Simulation summary

formula	case	functional	result
gaseous SeCl(NiPr2)	name: chloro(diisopropylamido)selenium	ωB97M-V//ωB97X-D3(BJ)	Se 4p share of the orbital emptied by vertical ionization 75 %; Cl 3p share of the orbital emptied by vertical ionization 18 %; root-mean-square radius of the orbital emptied by vertical ionization 1.7 Å
gaseous SeMe(NHtBu)	name: (tert-butylamido)(methyl)selenium	ωB97M-V//ωB97X-D3(BJ)	Se 4p share of the orbital emptied by vertical ionization 88 %; H 1s share of the orbital emptied by vertical ionization 5 %; root-mean-square radius of the orbital emptied by vertical ionization 1.6 Å